DFT results

HSE06 ΔSCF on r2SCAN+rVV10 geometries run on bare AlN(10-10) surface, Cl atom (bonded to Si; one of 4 alike) of intact adsorbed Si2Cl6, coverage 1.08 × 10¹⁴ cm⁻² (remark: its lab check passed, but had no case like this; at best metastable, as a reacted form is lower) finished: core-level Cl 2p3/2 binding energy (from the vacuum level of the adsorbate-free surface, calibrated to one measured line) = 205.96 eV